DFT results

compound; system; functional; remark; result
clean (110)-oriented RuAl surface; "surface Al atom (bonded to 6 Ru and Al, and to F of the adsorbate; 0.1 Å above the adsorbate-free surface's top heavy atom) beside reacted WF6 (split into F4W (on Al and Ru) and 2 × F (on Al and Ru)), surface coverage 1.00 nm⁻²"; RPBE ΔSCF on r2SCAN+rVV10 geometries; "its lab check passed, but had no case like this; its calibration, in a metal, may not carry over; other products may be lower"; binding energy E_b of the aluminum 2p3/2 level with respect to the Fermi energy after calibration to one experimental line 72.51 eV
bare (0001) surface of α-Al₂O₃; "surface Al atom (bonded to 3 O, and to Cl of the adsorbate; 0.3 Å above the adsorbate-free surface's top heavy atom; one of 3 alike) beside reacted SnCl4 (split into Cl3Sn (on Al and O) and Cl (on Al)), surface coverage 0.73 nm⁻²"; r2SCAN ΔSCF on r2SCAN+rVV10 geometries; "its lab check passed, but had no case like this; its calibration, in a metal, may not carry over; other products may be lower"; Al 2p3/2 binding energy (referenced to the vacuum level of the adsorbate-free surface, calibrated to one measured line) 79.49 eV
NH₂-terminated AlN(0001) with NH₃ replacing NH₂ on one in four of the top Al atoms; Al atom (bonded to O and 2 C, and to N of the surface) of intact adsorbed AlMe2(OiPr), surface coverage 1.00 nm⁻²; PBEsol ΔSCF on r2SCAN+rVV10 geometries; "its lab check passed, but had no case like this; the slab has an unscreened polarization field; the slab's own field lowers the top's lines by roughly 0.55 eV against the substrate's; its calibration, in a metal, may not carry over"; Al 2p3/2 binding energy (referenced to the vacuum level of the adsorbate-free surface, calibrated to one measured line) 76.63 eV
clean (110)-oriented NiAl surface; "surface Al atom (bonded to 6 Ni and 2 Al, and to N of the adsorbate; 0.2 Å above the adsorbate-free surface's top heavy atom) beside intact adsorbed N2H4, surface coverage 1.08 nm⁻²"; r2SCAN ΔSCF on r2SCAN+rVV10 geometries; "its lab check passed, but had no case like this; its calibration, in a metal, may not carry over"; binding energy E_b of the aluminum 2p3/2 level with respect to the Fermi energy after calibration to one experimental line 72.67 eV